Q: What does r²SCAN give for BaCuPu2N4 (Cmcm)?
A: The absolute local spin moment on Cu including SOC is 0.18 μB, the absolute local spin moment on Pu including SOC is 3.27 μB, the absolute local spin moment on N including SOC is 0.21 μB and the total spin magnetization with SOC is 6.70 μB per formula unit.

Task: estimate the r2SCAN+U result for Cs2NpO10S2 (P21/c, #14).
Answer: absolute local spin moment on Np including SOC 0.73 μB and total spin magnetization with SOC 0.93 μB per formula unit

Task: estimate the r²SCAN result for OsBaF6 (R-3, #148).
Answer: absolute local spin moment on Os including SOC 0.94 μB and total spin magnetization with SOC 1.87 μB per formula unit

Q: What does r2SCAN+rVV10 give for UTlK2S4 (P2/m, #10)?
A: The absolute local spin moment on U including SOC is 1.08 μB.

Q: What does r²SCAN give for CuTlPO4 (C2/c, #15)?
A: The absolute local spin moment on Cu including SOC is 0.66 μB.

Q: What does r²SCAN give for Pt3NiFe2 (P4/mmm, #123)?
A: The absolute local spin moment on Fe including SOC is 3.28 μB, the absolute local spin moment on Ni including SOC is 0.94 μB, the absolute local spin moment on Pt including SOC is 0.38 μB and the total spin magnetization with SOC is 8.29 μB per formula unit.

Task: estimate the r²SCAN result for Tl3PdRh2Y2Gd (Amm2, #38).
Answer: absolute local spin moment on Gd including SOC 7.06 μB and total spin magnetization with SOC 7.24 μB per formula unit

Q: What does r2SCAN+U give for WZrMn2O8 (Cmmm, #65)?
A: The absolute local spin moment on Mn including SOC is 3.36 μB.

Q: What does r²SCAN give for Ir2CrMg (P4/mmm, #123)?
A: The absolute local spin moment on Cr including SOC is 2.43 μB.

Q: What does r²SCAN give for Y4NpN5 (I4/m)?
A: The absolute local spin moment on Np including SOC is 2.49 μB.

Q: What does r2SCAN+U give for BiCr2SbO8 (Cmmm)?
A: The absolute local spin moment on Cr including SOC is 2.42 μB.

Task: estimate the r²SCAN result for C36 Laves phase Zn2Hf.
Answer: absolute local spin moment on Hf including SOC 0.62 μB and total spin magnetization with SOC 1.08 μB per formula unit

Task: estimate the r²SCAN result for Ag2K2TeO6 (C2/m, #12).
Answer: absolute local spin moment on Ag including SOC 0.36 μB and absolute local spin moment on O including SOC 0.14 μB

Q: What does r2SCAN+rVV10 give for PuZnTlTe3 (Cmcm, #63)?
A: The absolute local spin moment on Pu including SOC is 4.80 μB and the total spin magnetization with SOC is 4.87 μB per formula unit.

Task: estimate the r²SCAN result for Ta2Co2In (P4/mbm).
Answer: absolute local spin moment on Co including SOC 1.01 μB

Q: What does r²SCAN give for Np3MnLi3Se8 (R-3m, #166)?
A: The absolute local spin moment on Mn including SOC is 4.17 μB, the absolute local spin moment on Np including SOC is 3.32 μB and the total spin magnetization with SOC is 14.64 μB per formula unit.

Q: What does r2SCAN+rVV10 give for Ga2MnTeSe3 (P1, #1)?
A: The absolute local spin moment on Mn including SOC is 4.27 μB.

Q: What does r2SCAN+U+rVV10 give for Fe2AgCsI8 (P-3, #147)?
A: The absolute local spin moment on Fe including SOC is 3.78 μB.

Task: estimate the r2SCAN+rVV10 result for AmMnCsSe3 (Cmcm, #63).
Answer: absolute local spin moment on Mn including SOC 4.12 μB and absolute local spin moment on Am including SOC 5.74 μB

Task: estimate the r²SCAN result for SnCuFeTi (F-43m, #216).
Answer: absolute local spin moment on Fe including SOC 2.14 μB

Task: estimate the r2SCAN+rVV10 result for PuK3Br7 (Cm, #8).
Answer: absolute local spin moment on Pu including SOC 3.85 μB and total spin magnetization with SOC 3.86 μB per formula unit

Task: estimate the r2SCAN+U+rVV10 result for Na2MnSnCl6 (R3).
Answer: absolute local spin moment on Mn including SOC 4.48 μB

Q: What does r²SCAN give for OsBaK2O4 (I-4m2, #119)?
A: The absolute local spin moment on Os including SOC is 0.76 μB and the total spin magnetization with SOC is 1.91 μB per formula unit.

Task: estimate the r2SCAN+U result for IrPuRbO6 (C2/m, #12).
Answer: absolute local spin moment on Ir including SOC 0.63 μB and total spin magnetization with SOC 0.78 μB per formula unit

Task: estimate the r²SCAN result for Fe4WZr (F-43m, #216).
Answer: absolute local spin moment on Zr including SOC 0.28 μB, absolute local spin moment on Fe including SOC 2.54 μB and total spin magnetization with SOC 9.24 μB per formula unit

Task: estimate the r²SCAN result for PtCuLa2O6 (C2/m, #12).
Answer: absolute local spin moment on Cu including SOC 0.61 μB

Q: What does r2SCAN+rVV10 give for NpBi2Na3Te6 (C2/m, #12)?
A: The absolute local spin moment on Np including SOC is 3.70 μB.

Task: estimate the r2SCAN+U result for VSnSrF6 (P-31c, #163).
Answer: absolute local spin moment on V including SOC 2.28 μB and total spin magnetization with SOC 3.00 μB per formula unit

Task: estimate the r²SCAN result for HfNiON (P21/m, #11).
Answer: absolute local spin moment on Ni including SOC 0.27 μB

Q: What does r²SCAN give for Ni2PuSrP2 (P-3m1, #164)?
A: The absolute local spin moment on Pu including SOC is 4.38 μB, the absolute local spin moment on Ni including SOC is 0.16 μB and the total spin magnetization with SOC is 4.43 μB per formula unit.

Q: What does r2SCAN+rVV10 give for PaCeK2S4 (P2/m, #10)?
A: The absolute local spin moment on Ce including SOC is 1.02 μB and the absolute local spin moment on Pa including SOC is 1.11 μB.

Q: What does r²SCAN give for ZrTaV2Ge2 (P4mm)?
A: The absolute local spin moment on V including SOC is 0.69 μB.